Relaxed structures from a DFT study of an O vacancy near the interface of amorphous Y2O3 on amorphous SiO2

They can include metastable forms and reference structures, such as a clean host or a free molecule. Learned potentials proposed many of the starting structures, and made any amorphous part.

A periodic cell (O259Si70Y80), relaxed in HSE06:
409
Lattice="11 11 0 -11 11 0 0 0 24.2653" pbc="T T T"
Y -9.794 11.945 0.004
Y 1.209 11.952 0.012
Si 1.24 5.876 0.166
Si 1.222 16.887 0.166
Y -1.942 6.69 0.443
Y -1.966 17.684 0.43
O -0.603 2.275 0.537
O -0.224 5.279 0.536
Y -3.693 9.643 0.501
Y 7.29 9.639 0.49
O -0.243 16.291 0.527
Si -6.725 11.886 0.618
Si 4.257 11.89 0.631
O -0.593 13.284 0.553
O 1.297 7.417 0.696
O -4.034 7.547 0.651
O 6.942 7.545 0.662
O 1.294 18.425 0.703
O 2.391 5.144 1.041
O -2.283 11.268 1.036
O 8.7 11.268 1.005
O 2.362 16.144 1.045
O -5.318 11.277 1.062
O 5.646 11.258 1.096
Y -5.853 6.678 1.165
Y 5.12 6.658 1.15
O -5.49 15.551 1.232
O 5.518 15.569 1.22
O -1.86 19.578 1.441
O -1.849 8.576 1.481
O -7.166 8.353 1.711
O 3.838 8.363 1.683
O -7.711 12.585 1.731
O 3.254 12.6 1.722
O -3.059 14.063 1.706
O 7.929 14.059 1.685
O -10.213 11.081 1.908
O 0.777 11.082 1.91
Y -7.247 14.732 2.13
Y 3.751 14.745 2.088
Y -0.951 3.942 2.27
O -2.384 5.815 2.34
Y -0.936 14.969 2.304
O -2.382 16.834 2.348
O -4.161 9.636 2.628
O 6.864 9.657 2.624
Y -3.869 12.079 2.667
Y 7.135 12.089 2.654
Y 2.075 7.071 2.82
Y -0.851 9.994 2.806
Y 2.085 18.06 2.821
Y -0.858 20.981 2.775
Y 7.631 7.726 3.142
O -5.432 13.673 3.128
O 5.536 13.672 3.107
Y -4.079 4.413 3.214
Y -3.351 7.721 3.159
Y -4.071 15.432 3.21
O -5.109 6.437 3.295
O 5.876 6.448 3.274
Y -9.126 12.076 3.464
Y 1.835 12.103 3.471
O 0.467 2.849 3.555
Y 4.799 9.448 3.6
O 0.417 13.841 3.6
O 3.303 5.211 3.656
O 0.741 8.627 3.731
Y -6.203 9.421 3.669
O 3.311 16.191 3.658
O 0.725 19.609 3.718
O 0.525 5.764 3.822
O 0.509 16.73 3.777
O 8.876 11.507 3.949
O -2.137 11.513 3.981
O -2.22 3.769 4.339
O 3.383 7.946 4.442
O -7.715 10.726 4.433
O 3.318 10.772 4.381
O -2.209 14.833 4.38
O -1.965 19.763 4.437
O -7.633 7.912 4.483
O -1.962 8.753 4.473
O -4.956 11.348 4.496
O 6.057 11.366 4.483
O -8.022 13.549 4.861
O 2.911 13.545 4.897
Y -0.567 18.193 4.95
Y 1.67 4.341 5.027
Y -0.534 7.224 5.003
Y 1.661 15.35 5.035
Y -1.027 2.034 5.103
Y 4.562 6.218 5.164
O -4.684 8.378 5.249
O 6.294 8.395 5.225
Y -1.085 13.047 5.171
Y -5.874 13.204 5.207
Y 5.035 13.16 5.17
Y 4.569 17.188 5.185
O -10.339 11.362 5.277
O 0.669 11.364 5.264
Y -9.066 9.348 5.425
Y 1.995 9.387 5.402
Y -3.408 10.24 5.412
Y 7.589 10.235 5.379
O 6.002 15.282 5.394
O -5.008 15.356 5.367
O -1.755 6.146 6.403
O -1.885 17.321 6.405
O 0.502 2.99 6.54
Y -3.05 4.408 6.528
O 2.913 5.501 6.496
O 0.45 14.065 6.549
Y -3.082 15.503 6.516
O 2.949 16.46 6.523
O 0.679 7.993 6.65
O 8.315 13.132 6.613
O -2.917 13.189 6.554
O 0.68 18.839 6.612
Y -8.861 12.433 6.731
Y 2.051 12.449 6.778
O -6.675 12.532 7.179
O 4.266 12.494 7.172
O -6.807 8.171 7.41
O 4.151 8.188 7.381
O -4.413 10.432 7.449
O 6.627 10.438 7.433
Y -4.592 7.973 7.488
Y 6.332 7.998 7.462
O -8.846 10.372 7.509
O 2.155 10.377 7.51
O -4.277 5.855 7.966
Y 2.311 7.015 7.973
O -4.368 16.884 7.952
Y 2.343 18.031 7.973
Y 0.043 9.82 8.209
O -2.124 8.718 8.327
Y -1.092 6.627 8.415
Y -6.662 10.254 8.402
Y 4.318 10.296 8.389
Y -3.476 12.211 8.352
Y 7.67 12.164 8.404
Y -1.028 17.794 8.357
O -1.999 19.926 8.416
Y 0.06 21.025 8.377
Y -0.073 3.212 8.639
O -1.938 4.436 8.642
Y -0.064 14.368 8.633
O -1.936 15.536 8.574
O 0.838 5.301 8.735
Y 4.278 13.871 8.835
O 0.848 16.379 8.753
O 2.111 2.161 8.931
O 2.094 13.228 8.938
Y -6.732 13.875 8.868
O -1.091 1.116 8.954
O 0.524 8.049 9.213
O 0.602 19.152 9.186
O 6.497 13.877 9.311
O -4.519 13.936 9.37
O -5.126 8.739 9.526
O 5.847 8.748 9.516
Y -3.752 15.973 9.813
Y -3.757 4.908 9.852
O -6.377 12.063 9.918
O 4.568 12.064 9.91
O 0.616 10.659 10.246
O 2.753 6.998 10.27
Y -3.153 9.073 10.268
Y 7.818 9.086 10.307
O 3.184 9.729 10.331
O -2.384 17.876 10.333
O 2.785 18.01 10.288
O -2.414 6.839 10.378
O -7.752 9.73 10.351
O -10.284 10.646 10.387
O -3.216 11.259 10.424
O 7.727 11.245 10.479
O 3.598 4.144 10.633
O 3.624 15.161 10.605
Y 1.62 5.213 10.713
Y 1.659 16.239 10.728
Y 2.504 11.796 10.799
O 0.171 3.391 10.94
Y -8.431 11.787 10.861
O 0.184 14.456 10.923
O -5.477 5.976 11.072
O 5.505 5.962 11.069
Y 4.55 8.044 11.135
Y 1.296 8.626 11.086
Y -1.126 11.707 11.139
Y 9.891 11.742 11.124
Y 1.345 19.618 11.111
Y -6.408 8.056 11.156
O -0.032 6.489 11.523
Y -4.837 12.591 11.496
Y 6.134 12.559 11.488
O -0.013 17.524 11.503
O -1.248 9.441 11.627
O -1.261 20.478 11.631
Si 4.657 4.746 11.74
Si -1.614 6.381 11.723
Si 4.674 15.754 11.722
Si -1.597 17.406 11.684
O -2.262 4.885 11.898
O -2.255 15.91 11.86
O -2.699 13.3 12.071
O 8.285 13.287 12.066
O 5.696 14.594 12.097
O -5.345 14.584 12.161
O 0.871 1.448 12.419
O 6.411 9.048 12.375
O -4.561 9.062 12.377
O 0.825 12.46 12.361
Si 0.487 2.991 12.489
O 4.099 11.942 12.549
Si 0.481 14.016 12.46
O -6.854 11.932 12.567
O -7.926 8.406 12.817
O 3.043 8.401 12.802
Si -2.288 3.576 12.905
O 3.692 5.446 12.931
Si -2.28 14.609 12.885
O 3.709 16.429 12.929
O -2.071 18.346 12.938
O 1.637 4.062 12.956
O -2.067 7.331 12.978
O 1.659 15.046 12.953
Si -1.463 8.839 13.108
Si -1.469 19.852 13.1
O -0.782 3.308 13.437
O -0.772 14.354 13.418
O 0.025 8.711 13.751
Si -4.108 9.716 13.78
Si 6.869 9.716 13.771
O 6.217 11.257 13.831
O 0.016 19.704 13.752
Si 2.387 5.203 13.858
O 8.511 9.849 13.857
O -2.467 9.856 13.857
O -4.753 11.255 13.865
Si 2.401 16.194 13.856
O 1.344 6.444 14.024
Si -6.407 11.48 14.026
Si 4.559 11.482 14.001
O 1.362 17.443 14.008
O -3.17 15.051 14.134
O -3.18 4.013 14.155
Si 3.442 8.613 14.337
Si -7.542 8.617 14.354
O 4.079 10.061 14.545
O -6.9 10.062 14.57
Si 0.846 7.78 14.814
Si 0.851 18.775 14.805
O -6.542 7.47 14.944
O 4.448 7.469 14.924
O -4.416 8.878 15.134
O 6.556 8.894 15.133
O 4.092 12.525 15.146
O -4.18 6.263 15.195
O -6.887 12.53 15.156
O -4.183 17.278 15.193
O 2.132 8.592 15.29
O 2.133 19.593 15.285
O 2.684 4.749 15.364
O 2.689 15.747 15.365
Si -3.653 4.774 15.479
Si -3.649 15.789 15.469
Si -5.088 7.508 15.666
Si 5.896 7.515 15.658
O 0.089 4.222 15.966
O 0.091 15.228 15.962
O -0.051 7.541 16.121
O -4.872 14.932 16.063
O 6.116 14.928 16.072
O -0.036 18.522 16.116
Si 1.641 4.132 16.437
Si 1.641 15.133 16.437
O 1.976 2.569 16.471
O -2.411 4.798 16.53
O 1.969 13.569 16.472
O -2.407 15.809 16.521
Si -7.648 12.749 16.564
Si 3.343 12.743 16.56
O -1.615 2.292 16.847
O -1.615 13.301 16.84
Si -1.168 3.841 16.919
Si -1.168 14.85 16.914
O -5.204 7.468 17.299
O 5.775 7.468 17.29
O -8.131 11.396 17.288
O 2.861 11.393 17.29
O -4.119 12.686 17.297
O 6.878 12.682 17.306
Si -5.078 14.011 17.356
Si 5.914 14.004 17.363
O -6.629 13.626 17.454
O 4.365 13.615 17.451
Si -0.427 7.9 17.649
O -1.926 8.485 17.647
Si -0.417 18.897 17.64
O -1.913 19.49 17.629
O 1.734 15.928 17.849
O 1.733 4.925 17.85
Si -2.603 12.562 17.891
Si 8.394 12.56 17.9
O -6.827 9.325 17.978
O 4.17 9.331 17.986
O -4.209 9.71 18.107
O 6.795 9.698 18.098
O -2.058 11.071 18.122
O 8.938 11.07 18.136
O -0.652 4.05 18.45
Si -5.419 8.674 18.368
Si 5.577 8.672 18.363
O 0.511 8.955 18.44
O -0.653 15.056 18.446
O 0.526 19.952 18.427
O -0.334 6.552 18.491
Si -2.662 9.634 18.502
Si 8.341 9.625 18.495
O -0.333 17.556 18.495
Si -7.558 10.63 18.572
Si 3.434 10.633 18.579
O 6.343 14.849 18.677
O -4.646 14.851 18.673
Si 0.435 5.182 18.815
Si 0.437 16.185 18.816
O -6.511 11.637 19.27
O 4.477 11.644 19.278
O -2.622 13.31 19.33
O 8.374 13.316 19.335
O -8.611 10.146 19.69
O 2.38 10.148 19.695
Si 1.089 9.215 19.936
Si -3.83 14.207 19.918
Si 7.166 14.214 19.922
Si 1.099 20.211 19.926
O -5.4 8.432 19.973
O 5.605 8.427 19.968
O 8.49 9.243 20.07
O -2.514 9.272 20.082
O 0.886 5.225 20.348
O 0.893 16.225 20.347
O 1.368 7.818 20.728
Si -6 12.127 20.713
Si 5.006 12.127 20.717
O -4.849 13.253 20.716
O 6.148 13.262 20.722
O 1.38 18.815 20.716
O 0.052 10.068 20.847
O 0.058 21.062 20.835
O -3.272 4.383 20.855
O -3.266 15.371 20.858
O 3.282 6.053 21.031
O 3.288 17.046 21.052
Si 1.702 6.301 21.241
Si 1.706 17.302 21.243
O -2.625 6.902 21.326
O 5.675 10.818 21.349
O -2.621 17.885 21.342
Si -5.532 9.205 21.424
Si 5.479 9.207 21.415
O -5.352 10.818 21.366
Si -2.7 8.506 21.472
Si 8.306 8.49 21.467
O -7.242 12.782 21.498
O 3.769 12.77 21.517
O -5.126 6.089 21.649
O 5.869 6.08 21.625
Si -3.575 5.659 21.793
Si -3.584 16.644 21.792
Si 4.375 5.786 22.196
O -6.809 8.828 22.222
O 4.197 8.849 22.213
O -4.091 8.889 22.23
O 6.915 8.879 22.225
Si 4.381 16.787 22.217
Si -0.309 10.035 22.431
Si -0.304 21.029 22.419
O -6.6 15.175 22.503
O 4.42 15.171 22.515
O -1.56 8.948 22.57
O -1.551 19.938 22.557
O 1.316 6.051 22.782
Si -7.349 13.759 22.787
Si 3.661 13.758 22.797
O 1.309 17.067 22.783
O 10.192 11.455 23.031
O -0.805 11.459 23.051
O -3.216 5.267 23.311
O 0.999 9.772 23.283
O -2.969 12.886 23.345
O 8.027 12.898 23.319
O -3.247 16.255 23.316
O 1.002 20.773 23.276
O 2.219 2.709 23.417
O 2.227 13.721 23.422
O 4.038 6.609 23.517
O 4.04 17.599 23.544
Y -8.13 8.721 23.936
Y 2.87 8.726 23.921
O -6.251 13.17 23.914
O 4.752 13.173 23.935
O -7.707 10.896 24.117
O 3.285 10.904 24.113
Y -4.198 14.403 24.136
Y 6.804 14.421 24.116
Si -1.738 12.348 24.183
Si 9.253 12.344 24.154

A periodic cell (O259Si70Y80, charge -1, net moment 1 μB), relaxed in HSE06:
409
Lattice="11 11 0 -11 11 0 0 0 24.2653" pbc="T T T"
Y -9.784 11.943 0.015
Y 1.222 11.959 0.008
Si 1.259 5.857 0.166
Si 1.218 16.884 0.181
Y -1.968 17.677 0.446
O -0.591 2.273 0.545
O -0.212 5.275 0.539
Y -1.935 6.687 0.45
Y -3.688 9.642 0.487
Y 7.298 9.637 0.496
O -0.247 16.288 0.536
O -4.025 7.538 0.618
Si -6.708 11.896 0.596
Si 4.265 11.897 0.625
O -0.576 13.281 0.561
O 1.319 7.403 0.685
O 6.943 7.543 0.66
O 1.293 18.422 0.717
O 2.406 5.119 1.04
O -5.28 11.322 1.016
O -2.274 11.264 1.023
O 8.704 11.273 0.998
Y 5.121 6.647 1.149
O 5.65 11.264 1.101
O 2.357 16.134 1.053
Y -5.839 6.689 1.178
O -5.492 15.537 1.249
O 5.521 15.575 1.22
O -1.855 19.581 1.443
O -1.85 8.579 1.473
O -3.063 3.064 1.681
O -7.172 8.343 1.72
O 3.849 8.365 1.669
O -7.689 12.587 1.719
O 3.257 12.62 1.701
O -3.051 14.062 1.714
O -10.189 11.077 1.919
O 0.796 11.076 1.897
Y 3.758 14.758 2.105
Y -7.228 14.72 2.194
Y -0.93 3.95 2.286
O -2.378 5.82 2.347
Y -0.934 14.967 2.342
O -2.379 16.845 2.366
O -4.202 9.615 2.586
O 6.873 9.663 2.62
Y -3.865 12.061 2.679
Y 7.15 12.095 2.654
Y 2.081 7.072 2.816
Y -0.839 9.997 2.795
Y 2.099 18.064 2.835
Y -0.841 20.981 2.782
O 5.542 13.673 3.103
Y -4.07 4.412 3.217
Y -3.353 7.729 3.164
Y 7.63 7.734 3.153
O -5.403 13.666 3.163
Y -4.063 15.44 3.218
O -5.104 6.43 3.304
O 5.874 6.464 3.264
Y -9.087 12.071 3.473
Y 1.831 12.128 3.461
O 0.49 2.841 3.554
Y 4.804 9.461 3.583
O 0.404 13.838 3.629
O 3.302 5.243 3.658
O 0.746 8.622 3.71
Y -6.161 9.421 3.747
O 3.308 16.198 3.672
O 0.733 19.607 3.728
O 0.525 5.75 3.804
O 0.504 16.727 3.776
O 8.888 11.505 3.943
O -2.121 11.51 3.953
O -2.209 3.752 4.328
O 3.386 7.972 4.424
O -1.95 8.746 4.447
O 3.34 10.797 4.356
O -2.201 14.843 4.389
O -1.958 19.773 4.437
O -7.625 7.905 4.503
O -7.701 10.721 4.472
O -4.913 11.323 4.516
O 6.073 11.37 4.48
O -7.967 13.568 4.836
O 2.911 13.562 4.889
Y -0.57 18.193 4.949
Y 1.688 4.338 5.023
Y -0.528 7.219 4.99
Y 1.643 15.349 5.045
Y -1.006 2.025 5.098
Y 4.56 6.249 5.165
O 6.299 8.4 5.225
O 0.715 11.377 5.23
Y -1.131 13.007 5.225
Y 5.03 13.151 5.162
Y 4.574 17.18 5.21
O -4.652 8.36 5.263
O -10.327 11.361 5.264
Y -5.763 13.203 5.266
O -5.018 15.424 5.348
Y -9.06 9.34 5.443
Y 1.992 9.416 5.373
Y 7.597 10.241 5.384
O 6.009 15.265 5.391
Y -3.32 10.237 5.476
O -1.738 6.112 6.382
O -1.914 17.372 6.407
O 0.52 2.987 6.532
Y -3.045 4.389 6.526
O 2.893 5.535 6.483
O -3.159 13.269 6.482
Y -3.112 15.542 6.51
O 2.955 16.439 6.541
O 0.679 8.025 6.615
O 8.328 13.111 6.608
O 0.426 14.066 6.561
O 0.683 18.818 6.613
Y -8.834 12.435 6.718
Y 2.04 12.469 6.768
O 4.258 12.499 7.167
O -6.676 12.554 7.18
O -6.823 8.169 7.412
O 4.142 8.201 7.375
O 6.621 10.445 7.43
Y -4.55 7.969 7.507
Y 6.324 8.004 7.468
O -8.857 10.383 7.513
O -4.48 10.431 7.468
O 2.135 10.395 7.497
Y 2.272 7.04 7.949
O -4.281 5.819 7.964
O -4.394 16.889 7.97
Y 2.346 18.023 7.98
Y 0.007 9.887 8.129
O -2.33 8.575 8.303
Y -3.41 12.18 8.305
Y -1.143 6.621 8.411
Y -6.643 10.238 8.402
Y 4.302 10.307 8.377
Y 7.673 12.159 8.407
Y -1.028 17.8 8.355
O -2.005 19.94 8.43
Y 0.061 21.038 8.385
Y -0.06 3.21 8.63
O -1.947 4.415 8.643
O -1.945 15.559 8.556
O 0.825 5.311 8.727
Y -0.093 14.354 8.658
Y 4.268 13.877 8.832
O 0.836 16.381 8.768
O 2.106 2.172 8.924
O 2.09 13.238 8.937
Y -6.723 13.873 8.874
O -1.092 1.12 8.959
O 0.433 8.086 9.168
O 0.601 19.159 9.186
O 6.49 13.859 9.331
O -4.518 13.918 9.405
O -5.154 8.72 9.547
O 5.835 8.766 9.516
Y -3.752 15.959 9.817
Y -3.762 4.897 9.854
O -6.402 12.061 9.919
O 4.552 12.066 9.903
O 2.71 7.025 10.24
O 0.585 10.687 10.205
Y -3.182 9.052 10.287
Y 7.809 9.081 10.317
O 3.155 9.739 10.31
O -2.384 17.875 10.34
O 2.78 18.006 10.296
O -2.431 6.816 10.4
O -7.763 9.723 10.374
O -10.293 10.649 10.392
O -3.226 11.239 10.419
O 7.726 11.242 10.481
O 3.594 4.16 10.628
O 3.618 15.15 10.621
Y 1.614 5.222 10.699
Y 1.651 16.235 10.732
Y 2.478 11.805 10.782
O 0.168 3.393 10.938
Y -8.428 11.781 10.861
O 0.192 14.471 10.948
Y 1.237 8.65 11.029
O -5.481 5.962 11.079
O 5.493 5.981 11.062
Y 4.514 8.056 11.115
Y -1.151 11.741 11.121
Y 9.887 11.742 11.126
Y 1.341 19.619 11.111
Y -6.422 8.044 11.169
O -0.036 6.492 11.517
Y -4.83 12.61 11.452
Y 6.124 12.56 11.475
O -0.013 17.529 11.518
O -1.241 9.417 11.611
O -1.264 20.478 11.641
Si 4.654 4.76 11.734
Si -1.616 6.372 11.735
Si 4.67 15.744 11.734
Si -1.598 17.407 11.691
O -2.256 4.873 11.915
O -2.251 15.909 11.871
O -2.71 13.301 12.088
O 8.279 13.278 12.076
O 5.689 14.585 12.12
O -5.346 14.603 12.159
O 0.878 1.45 12.418
O -4.575 9.043 12.393
O 6.4 9.053 12.377
O 0.836 12.459 12.367
Si 0.49 2.99 12.483
O 4.094 11.937 12.54
Si 0.488 14.012 12.478
O -6.844 11.938 12.565
O -7.941 8.398 12.832
O 3.03 8.406 12.793
Si -2.285 3.563 12.914
O 3.684 5.461 12.924
Si -2.279 14.608 12.895
O 3.711 16.429 12.943
O -2.076 18.346 12.946
O 1.634 4.067 12.952
O -2.058 7.323 12.993
O 1.662 15.041 12.984
Si -1.46 8.836 13.099
Si -1.474 19.853 13.108
O -0.778 3.29 13.441
O -0.773 14.343 13.431
Si 2.381 5.21 13.85
O 0.022 8.722 13.756
Si -4.108 9.711 13.784
Si 6.86 9.721 13.771
O -2.468 9.852 13.844
O 6.21 11.261 13.837
O 0.007 19.706 13.771
O 8.502 9.85 13.863
O -4.748 11.246 13.878
Si 2.403 16.196 13.87
O 1.334 6.445 14.025
Si -6.398 11.482 14.021
Si 4.551 11.483 13.993
O 1.361 17.443 14.021
O -3.164 15.056 14.146
O -3.171 4.001 14.169
Si 3.436 8.615 14.325
Si -7.546 8.621 14.363
O 4.073 10.062 14.542
O -6.906 10.068 14.569
Si 0.843 7.786 14.81
Si 0.851 18.777 14.815
O 4.444 7.471 14.915
O -6.542 7.476 14.955
O -4.408 8.875 15.144
O 6.55 8.899 15.136
O 4.079 12.525 15.139
O -4.183 6.258 15.2
O -6.879 12.531 15.157
O -4.184 17.284 15.192
O 2.133 8.59 15.288
O 2.132 19.596 15.299
O 2.682 4.752 15.355
O 2.692 15.761 15.384
Si -3.653 4.77 15.484
Si -3.649 15.797 15.475
Si -5.086 7.507 15.671
Si 5.889 7.518 15.652
O 0.086 4.221 15.963
O 0.091 15.241 15.975
O -0.05 7.544 16.12
O -4.873 14.943 16.073
O 6.113 14.924 16.072
O -0.031 18.516 16.129
Si 1.641 4.134 16.427
Si 1.642 15.14 16.448
O 1.978 2.571 16.463
O -2.415 4.794 16.541
O 1.964 13.574 16.475
O -2.41 15.819 16.533
Si 3.335 12.743 16.555
Si -7.645 12.751 16.559
O -1.613 2.289 16.846
O -1.614 13.311 16.845
Si -1.167 3.839 16.919
Si -1.169 14.861 16.923
O -5.201 7.464 17.305
O 5.77 7.467 17.286
O -8.131 11.401 17.288
O 2.853 11.395 17.291
O -4.119 12.692 17.296
O 6.878 12.681 17.308
O 4.362 13.609 17.447
Si -5.08 14.016 17.361
Si 5.91 14 17.361
O -6.631 13.63 17.455
Si -0.427 7.9 17.646
O -1.926 8.486 17.646
Si -0.411 18.898 17.65
O -1.906 19.493 17.633
O 1.736 4.928 17.84
Si -2.604 12.567 17.89
Si 8.395 12.562 17.902
O 1.734 15.925 17.866
O -6.827 9.325 17.969
O 4.173 9.335 17.977
O -4.209 9.711 18.107
O 6.799 9.694 18.096
O -2.059 11.074 18.113
O 8.937 11.072 18.149
O -0.644 4.047 18.448
Si -5.419 8.675 18.367
Si 5.578 8.672 18.358
O 0.511 8.954 18.44
O 0.531 19.955 18.434
O -0.335 6.55 18.486
Si -2.662 9.637 18.498
Si 8.343 9.623 18.5
O -0.656 15.063 18.457
O -0.329 17.561 18.51
Si -7.553 10.63 18.567
Si 3.435 10.633 18.574
O -4.649 14.849 18.682
O 6.334 14.848 18.674
Si 0.44 5.183 18.809
Si 0.437 16.187 18.831
O -6.499 11.633 19.26
O 4.482 11.641 19.27
O -2.623 13.308 19.332
O 8.378 13.33 19.329
O -8.602 10.146 19.691
O 2.385 10.141 19.691
Si 1.089 9.216 19.936
Si -3.83 14.204 19.926
Si 7.165 14.221 19.918
Si 1.107 20.212 19.933
O -5.407 8.437 19.973
O 5.604 8.425 19.962
O 8.492 9.234 20.073
O -2.511 9.279 20.077
O 0.895 5.226 20.34
O 0.893 16.226 20.361
O 1.352 7.819 20.732
Si -6.006 12.128 20.709
Si 5.012 12.126 20.71
O -4.846 13.245 20.72
O 6.158 13.257 20.715
O 1.386 18.814 20.72
O -3.278 4.397 20.844
O 0.056 10.079 20.842
O 0.067 21.063 20.841
O -3.264 15.368 20.863
O 3.285 6.081 21.017
O 3.289 17.046 21.064
Si 1.703 6.303 21.239
O -2.623 6.91 21.323
O 5.681 10.816 21.34
Si 1.709 17.303 21.257
Si -5.538 9.203 21.428
Si 5.48 9.206 21.41
O -5.375 10.818 21.374
O -2.618 17.879 21.359
Si -2.697 8.514 21.469
Si 8.308 8.485 21.474
O -7.256 12.792 21.469
O 3.776 12.775 21.503
O 5.87 6.077 21.62
O -5.122 6.104 21.66
Si -3.572 5.667 21.794
Si -3.586 16.638 21.803
Si 4.371 5.794 22.185
O -6.807 8.81 22.23
O -4.089 8.899 22.222
O 4.194 8.852 22.201
O 6.914 8.876 22.222
Si 4.386 16.79 22.229
Si -0.301 10.042 22.428
Si -0.298 21.031 22.426
O -6.631 15.184 22.475
O 4.436 15.172 22.508
O -1.557 8.959 22.563
O -1.55 19.944 22.558
O 1.327 6.03 22.777
Si -7.366 13.765 22.765
Si 3.674 13.76 22.788
O 1.307 17.072 22.795
O -0.791 11.468 23.045
O 10.202 11.459 23.033
O -3.201 5.262 23.304
O 1.006 9.77 23.276
O -2.943 12.905 23.336
O 8.045 12.914 23.312
O -3.26 16.245 23.328
O 1.005 20.768 23.285
O 2.199 2.697 23.387
O 2.236 13.725 23.402
O 4.042 6.614 23.509
O 4.04 17.591 23.56
Y 2.878 8.727 23.921
O -6.26 13.179 23.879
O 4.768 13.167 23.916
Y -8.126 8.715 23.957
O -7.691 10.892 24.113
O 3.297 10.906 24.106
Y 6.811 14.426 24.12
Si -1.724 12.354 24.184
Si 9.262 12.352 24.155
Y -4.196 14.384 24.156
